DFT results

| Crystal | Space group | System | Theory | Remark | Static dielectric constant | experiment |
|---|---|---|---|---|---|---|
| Ca$_6$Al$_3$GaAs$_8$ | P1, no. 1 | - | r²SCAN | - | 18 | - |
| Al5P3Se3 | Pmm2 | - | GGA-PBEsol | doubtful | 10 | - |
| ZnBaTe2O7 | Ama2, No. 40 | at 7.5 GPa | GGA-PBEsol | - | 15 | - |
| K$_5$H$_4$F | Immm, no. 71 | - | GGA-PBEsol | - | 8 | - |
| PbN3Cl | P21/m | +1.6% uniaxial strain along [001] | GGA-PBEsol | - | 36 | - |
| SrSnO$_3$ | Cmcm, no. 63 | uniaxial [100] strain of +1.6%, laterally clamped | GGA-PBEsol | - | 13 | unstrained SrSnO3 (perovskite, Pnma): static permittivity 18 (ceramic, 293 K, at 1 MHz) |
| Au$_2$HgSiS$_2$Se$_2$ | C2, no. 5 | - | GGA-PBEsol | - | 12 | - |
| BaTa$_2$O$_6$ | P$\bar{3}$1m, no. 162 | - | GGA-PBEsol | - | 16 | BaTa2O6 (phase not stated): static permittivity 22 (film, sputtered) |